Task: estimate the r2SCAN+U shifted to the HSE06 gap result for orthorhombic UMoO5 (Pcca).
Answer: calculated onset above band gap 0.13 eV, onset of direct absorption at 10 per μm 2.31 eV, direct absorption at 589 nm 0.00 per μm and efficiency of an ideal solar cell 0.5 μm thick by direct absorption 18.0 %

Task: estimate the r2SCAN shifted to the HSE06 gap + spin-orbit coupling result for monoclinic Ba4PdBi2Sb2 (C2/m).
Answer: calculated onset above band gap 0.40 eV, onset of direct absorption at 10 per μm 1.11 eV, direct absorption at 589 nm 33 per μm and efficiency of an ideal solar cell 0.5 μm thick by direct absorption 5.0 %

Task: estimate the r2SCAN+rVV10 shifted to the HSE06 gap result for tetragonal Tl2ZnSiSe4 (I-42m).
Answer: calculated onset above band gap 0.92 eV, onset of direct absorption at 10 per μm 2.44 eV, direct absorption at 589 nm 2.8 per μm and efficiency of an ideal solar cell 0.5 μm thick by direct absorption 11.8 %

Task: estimate the r2SCAN+rVV10 shifted to the HSE06 gap result for triclinic C6H11I3N2 (P-1).
Answer: calculated onset above band gap 0.05 eV, onset of direct absorption at 10 per μm 2.42 eV, direct absorption at 589 nm 0.00 per μm and efficiency of an ideal solar cell 0.5 μm thick by direct absorption 15.7 %

Q: What does r2SCAN+rVV10 shifted to the HSE06 gap give for triclinic C14H10FNOS (P-1)?
A: The calculated onset above band gap is 0.06 eV, the onset of direct absorption at 10 per μm is 3.56 eV, the direct absorption at 589 nm is 0.00 per μm and the efficiency of an ideal solar cell 0.5 μm thick by direct absorption is 1.6 %.

Task: estimate the r2SCAN shifted to the HSE06 gap result for orthorhombic TbDyAg2S4 (Cmm2) (remark: 4f levels left out).
Answer: calculated onset above band gap 0.53 eV, onset of direct absorption at 10 per μm 3.32 eV, direct absorption at 589 nm 0.00 per μm and efficiency of an ideal solar cell 0.5 μm thick by direct absorption 6.0 %

Q: What does r2SCAN+rVV10 shifted to the HSE06 gap give for K2PbNp3S8 (R3m)?
A: The calculated onset above band gap is 0.05 eV, the onset of direct absorption at 10 per μm is 2.73 eV, the direct absorption at 589 nm is 0.00 per μm and the efficiency of an ideal solar cell 0.5 μm thick by direct absorption is 15.5 %.

Task: estimate the r2SCAN+rVV10 shifted to the HSE06 gap result for monoclinic Li2PbThSe4 (P2/m).
Answer: calculated onset above band gap 1.06 eV, onset of direct absorption at 10 per μm 3.20 eV, direct absorption at 589 nm 0.00 per μm and efficiency of an ideal solar cell 0.5 μm thick by direct absorption 6.5 %

Q: What does r2SCAN+rVV10 shifted to the HSE06 gap give for monoclinic CrSbS4 (C2/m)?
A: The calculated onset above band gap is 0.70 eV, the onset of direct absorption at 10 per μm is 2.10 eV, the direct absorption at 589 nm is 10 per μm and the efficiency of an ideal solar cell 0.5 μm thick by direct absorption is 14.3 %.

Q: What does r2SCAN+rVV10 shifted to the HSE06 gap give for MnIn2Se3S (P1)?
A: The calculated onset above band gap is 0.11 eV, the onset of direct absorption at 10 per μm is 3.03 eV, the direct absorption at 589 nm is 0.00 per μm and the efficiency of an ideal solar cell 0.5 μm thick by direct absorption is 17.8 %.

Q: What does r2SCAN shifted to the HSE06 gap give for Li2CeSe2S (Cmmm)?
A: The calculated onset above band gap is 0.23 eV, the onset of direct absorption at 10 per μm is 1.97 eV, the direct absorption at 589 nm is 18 per μm and the efficiency of an ideal solar cell 0.5 μm thick by direct absorption is 23.7 %.

Q: What does r2SCAN shifted to the HSE06 gap give for TlRu(SO4)2 (R-3)?
A: The calculated onset above band gap is 0.06 eV, the onset of direct absorption at 10 per μm is 4.25 eV, the direct absorption at 589 nm is 0.00 per μm and the efficiency of an ideal solar cell 0.5 μm thick by direct absorption is 3.7 %.

Q: What does r2SCAN+rVV10 shifted to the HSE06 gap give for orthorhombic BaLaAuS3 (Cmcm)?
A: The calculated onset above band gap is 0.32 eV, the onset of direct absorption at 10 per μm is 3.35 eV, the direct absorption at 589 nm is 0.00 per μm and the efficiency of an ideal solar cell 0.5 μm thick by direct absorption is 6.1 %.

Task: estimate the r2SCAN shifted to the HSE06 gap result for tetragonal CuMgRhF6 (P42nm).
Answer: calculated onset above band gap 0.03 eV, onset of direct absorption at 10 per μm 1.43 eV, direct absorption at 589 nm 32 per μm and efficiency of an ideal solar cell 0.5 μm thick by direct absorption 30.5 %

Q: What does r2SCAN+U shifted to the HSE06 gap give for trigonal PaTaVO6 (P-31c)?
A: The calculated onset above band gap is 0.03 eV, the onset of direct absorption at 10 per μm is 2.87 eV, the direct absorption at 589 nm is 0.00 per μm and the efficiency of an ideal solar cell 0.5 μm thick by direct absorption is 10.6 %.

Q: What does r2SCAN+U+rVV10 shifted to the HSE06 gap give for Li2TlMnBr6 (R-3)?
A: The calculated onset above band gap is 0.18 eV, the onset of direct absorption at 10 per μm is 1.68 eV, the direct absorption at 589 nm is 7.7 per μm and the efficiency of an ideal solar cell 0.5 μm thick by direct absorption is 26.3 %.